Simulation summary

Task: estimate the PET-OMAD-S (machine-learned potential) result for cubic MoPd (space group Pm-3m).
Answer: energy relative to the Pmma phase 475.8 meV/atom

Q: What does revTPSS give for rhombohedral FeMn (space group R-3m) (remark: not the ground state; doubtful: it includes the strain energy of another functional's geometry)?
A: The energy relative to the Pmma phase is 91.93 meV/atom.

Task: estimate the LDA result for hexagonal germanium selenide (space group P63mc).
Answer: energy relative to the Pmma phase 42.73 meV/atom

Task: estimate the PET-MAD-S 1.6 (machine-learned potential) result for cabriite (CuPd2Sn).
Answer: energy relative to the Pmma phase 0.910 meV/atom

Q: What does PET-OMAD-S (machine-learned potential) give for rhombohedral IrMo (space group R-3m)?
A: The energy relative to the Pmma phase is 214.1 meV/atom.

Task: estimate the LAK result for hexagonal Pd2YZn (space group P63/mmc) (remark: doubtful: it includes the strain energy of another functional's geometry).
Answer: energy relative to the Pmma phase -118.8 meV/atom

Q: What does AM05 give for orthorhombic AgAuTi2 (space group Pmm2) (remark: doubtful: it includes the strain energy of another functional's geometry)?
A: The energy relative to the Pmma phase is 120.9 meV/atom.

Q: What does HISS give for MoCu (space group R-3m) (remark: doubtful: it includes the strain energy of another functional's geometry)?
A: The energy relative to the Pmma phase is 132.2 meV/atom.